DFT results

orthorhombic O8 Ti3 V1(010) (space group Immm), film 9.7 angstroms in thickness
functional: DFT-PBEsol
DOS within ~0.2 eV of EF: 0.274 states/eV per atom
spin polarization near EF: 94.72 %
largest atomic spin magnetic moment: 0.646 μB

rhombohedral Ba1 Ni1 Pd1 Zn1 (space group R3m), La substituting for Ba, on 1 of 8 sublattice sites
functional: DFT-PBEsol
DOS within ~0.4 eV of EF: 0.544 states/eV per atom

monoclinic Ca1 O4 Y1(010) (space group Cm), film 7.5 angstroms in thickness
functional: DFT (LDA)
E_vac − E_VBM: 5.4 eV

Pt5PdGe2Si (space group Cm), neutral Pt vacancy (site 1 of 3), 27-atom cell, from the pure elements
functional: MACE-MPA-0 (machine-learned potential)
defect formation energy: 0.2 eV

SrCa2Te3 (space group P-3m1), P substituting for Te (next to 6 Ca), 16.7% P
functional: mBEEF
total magnetic moment per cell: 1 μB

cubic Ca1 Ge1 Li2 (space group Fm-3m), neutral missing Li atom, 64-atom supercell, referenced to the pure elements
functional: vdW-DF-cx
remark: doubtful: it includes the strain energy of another functional's geometry
defect formation energy: -0.3 eV

orthorhombic Co3 Fe1 Ge1(110) (space group Cmcm), film 7.6 angstroms in thickness
functional: HSE03
remark: doubtful: it includes the strain energy of another functional's geometry
E_surf: 2.0 J m⁻²

monoclinic Ag1 La2 O1 P2 (space group C2/m)
functional: MACE-MPA-0 (machine-learned potential)
incompressibility: 76 GPa

monoclinic Ag1 Co1 Ru1 (space group P2/m)
functional: DFT-PBEsol
DOS within ~0.4 eV of EF: 1.338 states/eV per atom
spin polarization near EF: -27.93 %
largest atomic spin magnetic moment: 1.830 μB

trigonal Cr1 O6 Os1 Tl1(11-20) (space group P312), film 5.1 angstroms in thickness
functional: DFT-PBEsol
largest atomic spin magnetic moment: 0.798 μB

rhombohedral Al9 Mo2 Pt1 (space group R3), Zn substituting for Al (site 3 of 5), on 1 of 36 sublattice sites
functional: DFT (r2SCAN)
a: 4.919 Å
c-axis length: 25.97 Å
mean dopant-site bond length (CN = 12): 2.786 Å
relative variation of the volume per atom: -0.112 %

ScIrCoGa (space group F-43m), (110) surface, 6.4 Å film
functional: DFT (r2SCAN)
remark: doubtful: the cells may be in different spin or electronic states, so their differences needn't come from the stated change
DOS within ~0.2 eV of EF: 0.678 states/eV per atom

trigonal Mo1 Nb1 Ti1(11-20) (space group P3m1), film 4.5 angstroms in thickness
functional: hybrid DFT (HSE06)
workfunction: 4.5 eV

cubic Br6 Fr2 Pd1(111) (space group Fm-3m), film 18.6 angstroms in thickness
functional: BEEF-vdW
theoretical band gap: 1.0 eV

Li3NbO4 (space group I4/mmm), (100) surface, 6.1 Å film
functional: DFT-PBEsol
electron affinity χ: 4.4 eV

SnHg3Se4 (space group Pmn21)
functional: r2SCAN+D3(BJ)+SOC
remark: doubtful
hole effective mass (harmonic mean over directions): 0.766 mₑ